At the r2SCAN level, a (11-20)-oriented surface of Pb4SnTe5 (R-3m) (9.1 Å film) shows an electron affinity of 3.8 eV.

At the HSE06 level, the (110) surface of zinc-blende GaSb (F-43m) (8.6 Å film) shows an electron affinity of 3.7 eV. Measurements on it find an electron affinity of 4.06 eV (single crystal, (110) face, photoelectric threshold minus gap).

According to PBE0@PBE, a (010)-oriented surface of Ga2AlNP2 (Cm) (5.5 Å film) has an electron affinity of 4.0 eV.

According to rev-vdW-DF2, a two-dimensional (2D) nanosheet of ordered In0.5Ga0.5S0.5Se0.5 (R3m) (3 layers) (remark: doubtful) has an electron affinity of 5.1 eV.

At the PBE0@PBE level, a (010)-oriented surface of tin monosulfide (Pnma) (10.0 Å film) shows an electron affinity of 3.8 eV. Measurements on SnS (Pnma) find an electron affinity of 3.65 eV (single crystal, 300 K, XPS and IPES).

At the PBEsol+D3(BJ)+SOC level, a two-dimensional (2D) nanosheet of Janus SnSSe (4 layers) (remark: doubtful) shows an electron affinity of 5.9 eV.

At the PBEsol level, a (11-20)-oriented surface of geikielite (magnesium titanate) (R-3) (7.6 Å film) shows an electron affinity of 4.0 eV.

According to HSE06, a (110)-oriented surface of α-HAlO2 (6.9 Å film) has an electron affinity of 2.4 eV.

At the HSE06@PBE level, a (110)-oriented surface of zinc-blende magnesium selenide (4.2 Å film) shows an electron affinity of 3.1 eV.

At the PW91 level, a (001)-oriented surface of hafnium oxysulfide (P2_13) (8.5 Å film) shows an electron affinity of 3.0 eV.

At the PBEsol level, a (100)-oriented surface of rutile (titanium dioxide) (4.6 Å film) shows an electron affinity of 4.7 eV. Measurements on TiO2 (rutile, P42/mnm) find an electron affinity of 4 eV (single crystal, vacuum-reduced n-type, derived using Au work function 4.9 eV, Au Schottky barrier height).

According to r2SCAN, a (010)-oriented surface of Rh2O3(II)-type indium oxide (11.0 Å film) has an electron affinity of 5.8 eV. Experimentally, In2O3 (Ia-3) has an electron affinity of 4.5 eV.

At the PBE level, the (100) surface of In3Al2As2Sb3 (Imm2) (8.9 Å film) shows an electron affinity of 4.0 eV.

According to PBEsol, the (11-20) surface of RbSrCO3F (P-6m2) (7.9 Å film) has an electron affinity of 1.7 eV.

At the PBEsol level, a (100)-oriented surface of ordered In0.5Ga0.5As (C2) (21.1 Å film) shows an electron affinity of 4.4 eV.

At the r2SCAN level, a (11-20)-oriented surface of HgSnCO (R3m) (14.5 Å film) shows an electron affinity of 5.1 eV.

According to r²SCAN+rVV10, a two-dimensional (2D) nanosheet of ordered Sn0.5Ge0.5Se (Pmc2_1) (3 layers) (remark: doubtful) has an electron affinity of 4.3 eV.

According to r2SCAN, a (0001)-oriented surface of quartz (silica) (P3_221) (9.2 Å film) has an electron affinity of 4.7 eV. Experiment gives SiO2 (amorphous) an electron affinity of 0.9 eV (298 K).

At the PBE0@PBE level, the (010) surface of InGaN2 (Pmc21) (11.7 Å film) shows an electron affinity of 4.1 eV.

According to PBEsol, a two-dimensional (2D) nanosheet of ordered W0.5Mo0.5Te1.5Se0.5 (remark: doubtful) has an electron affinity of 3.8 eV.

At the PBEsol level, a (110)-oriented surface of CsKS (F-43m) (5.5 Å film) shows an electron affinity of 1.3 eV.

According to r²SCAN+rVV10, the (110) surface of KRbAu2 (Fm-3m) (14.5 Å film) has an electron affinity of 2.8 eV.

According to PBE, a (010)-oriented surface of ordered Mg0.25Zn0.75O (Amm2) (11.9 Å film) has an electron affinity of 5.8 eV.

According to PBE, the (11-20) surface of PbSnSeTe (R3m) (4.4 Å film) has an electron affinity of 3.6 eV.